First-principles data

HSE06 run on α-Na₂UO₄ (100), 5.7 Å thick film finished: surface energy = 0.5 J m⁻²
PBEsol run on SrPb₃S₄ (space group Cmmm), neutral lead vacancy (V(Pb)) (site 1 of 2), 32-atom supercell finished: calculated maximum bandgap in the neighbourhood of the Fermi energy = 0.647 eV, calculated highest occupied to lowest unoccupied eigenvalue gap = 0.000 eV
r2SCAN run on L12 TaRh₃ (111), 17.8 Å thick film finished: density of states within about 0.2 eV of the Fermi energy = 0.700 states/eV per atom
r2SCAN run on RbCu₂Br₃ (space group Cmcm), substitutional sulfur impurity at the bromine site (S(Br)) (4-fold site), substituted fraction x = 1/12 finished: substitutional energy = 0.4 eV
LDA run on Y2Sc5N7 (space group C2/m), (100) surface, 10.2 Å film finished: EA = 2.8 eV
SG4 run on ZrSeTe (space group Cm), substitutional chlorine impurity at the tellurium site (Cl(Te)) (site 1 of 4), substituted fraction x = 1/12 (remark: doubtful: it includes the strain energy of another functional's geometry) finished: substitutional energy = -1.3 eV
r2SCAN run on wurtzite-stannite Cu₂CdSiSe₄, substitutional ruthenium impurity at the cadmium site (Ru(Cd)), substituted fraction x = 1/4 finished: cell length a = 8.113 Å, length of lattice vector b = 6.698 Å, c lattice constant = 6.466 Å, mean dopant–neighbour distance over the 4 closest atoms = 2.442 Å, relative change in volume per atom = -2.016 %
PBEsol run on MgNiIn₅ (space group P4/mmm), neutral indium vacancy (V(In)) (11-fold site), 28-atom supercell, elemental reference states finished: formation energy = 0.4 eV
HSE06 run on Zr₂Ni₃CuGa₂ (112̄0) (space group P3m1), 10.2 Å thick film finished: calculated energy gap = 0.0 eV
MACE-MPA-0 (machine-learned potential) run on Zr₄CuAs (space group P4/mcc) finished: Hill-averaged shear modulus GH = 46.33 GPa, Hill Young's modulus EH = 122.7 GPa, elastic constant C11 = 180.7 GPa, elastic constant C12 = 88.54 GPa, elastic constant C13 = 86.21 GPa, elastic constant C33 = 167.0 GPa
rVV10 run on Hf₂ZrTiSe₈ (space group P1), neutral selenium vacancy (V(Se)) (site 8 of 8), 24-atom supercell, elemental reference states (remark: doubtful: it relaxed to a cell whose proportions differ from the given one's by over 8%) finished: formation energy = 3.2 eV
BEEF-vdW run on Sr₆Sn₂O (space group P2₁/c), neutral antisite strontium on the tin sublattice (Sr(Sn)), 36-atom supercell, elemental reference states (remark: doubtful: it includes the strain energy of another functional's geometry) finished: formation energy = 4.2 eV
PBEsol run on Ba4CaF10 (space group I4/m) finished: calculated direct gap Eg,dir = 6.816 eV
HSE12 run on Mo₂SeTe₃, neutral antisite molybdenum on the selenium sublattice (Mo(Se)) in a sheet, 36-atom supercell (remark: doubtful) finished: WF = 4.5 eV
r²SCAN+rVV10 run on MgV₅Ru₆ (001) (space group Immm), 18.9 Å thick film finished: calculated energy gap = 0.0 eV
HSE06 run on CoNiCu₃ (112̄0) (space group R3m), 3.7 Å thick film finished: calculated energy gap = 0.0 eV